First-principles data

compound	system	theory	remark	result
amorphous SiO2 with a free OH coverage of 1.4 per nm²	reaction Si* + Hacnac(g) → Si(acnac)* + H* (on O) (acnac = 4-iminopent-2-en-2-olate) at a top Si atom (originally bonded to 4 O), periodic surface cell, 1.45 nm² in area	RPBE//r²SCAN+rVV10	not checked against measurements; a state may be metastable; one patch of a glass that a learned potential made; the site is in a strained three-membered ring; the surface is metastable, as it has a lower form	ligand-uptake reaction energy -0.08 eV
Ru(acac)3 adsorbed on amorphous Al2O3 with 7.2 OH per nm²	undissociated, 0.45 molecules/nm²	r²SCAN+rVV10	not checked against measurements; partly dissociated, with a bond stretched by over 18%; one small patch, and a learned potential made the glass; the surface is metastable, as it has a lower form; a bond of the surface opens	adsorption energy E_ads (negative = exothermic) -1.99 eV